We ran r2SCAN on a KNO2(001) slab in #14 (16.8 Å film) and found that its surface energy is 0.1 J/m².
When a Heusler MnFe2Al(110) slab (4.0 Å film) is calculated with vdW-DF-cx (remark: not the ground state; doubtful: it includes the strain energy of another functional's geometry), the surface energy is 2.9 J/m².